Calculated properties

Calculations on a surface Hf atom (bonded to 6 O, and to O of the adsorbate; 1.2 Å below the adsorbate-free surface's top heavy atom) beside intact adsorbed CoCp(CO)2 on clean monoclinic HfO$_2$(001) surface (at a coverage of 0.95/nm²) with PBEsol ΔSCF on r²SCAN+rVV10 geometries (remark: its lab check passed, but had no case like this; the surface is metastable, as it has a lower form; a bond of the surface opens; less sure, as electrons probably drifted into a level that the hole pulls down; less sure for a transition metal in a compound) yield a Hf 4f7/2 core-level shift with respect to the substrate line of -0.10 eV.